monoclinic CsRbLi₂TiSe₄ [P2] was studied in r2SCAN meta-GGA, where its lowest optical phonon frequency at Γ (imaginary shown as negative) equals 23.21 1/cm.
monoclinic VMoS₄ [Pm] was studied in HSE06+D3(BJ), where its lowest optical phonon frequency at Γ (imaginary shown as negative) equals 179.8 1/cm.
Cs2SrCdCl6 [Fm-3m] was studied in DFT (PBEsol), where its lowest optical phonon frequency at Γ (imaginary shown as negative) equals -34.76 1/cm, its mean high-frequency relative permittivity equals 2.975, its orientationally averaged refractive index in the long-wavelength limit equals 1.725 and its refractive index difference ne − no equals 0.000.
Within MACE-MPA-0 (machine-learned potential), YTi2Al4 [I4/mmm] is found to have a lowest optical phonon frequency at Γ (imaginary shown as negative) of 111.4 1/cm.